Computed values

Within ωB97X-D3(BJ), the ligand-exchange pathway from Rh(CH2CHCH2)(CO)2 + SiH2Cl2 to RhCl(CO)2 + SiH2ClCH2CHCH2 in the gas phase is found to have a ΔS of reaction at 1 bar and 298 K of 33.0 J/(mol K) and a zero-point energy correction to the reaction enthalpy of -1.8 kJ/mol.

Within ωB97X-D3(BJ), the homogeneous gas-phase silylation step SiH2Cl2 + SiH4 → SiH3SiHCl2 + H2 is found to have a ΔS of reaction at 1 bar and 298 K of -8.5 J/(mol K) and a zero-point energy correction to the reaction enthalpy of -11.7 kJ/mol.